{"compound": "CoNiSi4(001) surface", "space_group": "P4/mmm", "system": "slab: large", "method": "the study of adsorption in BEEF-vdW (on RPBE's structures)", "BEEF-vdW error estimate for E_ads(N) [eV]": 0.20}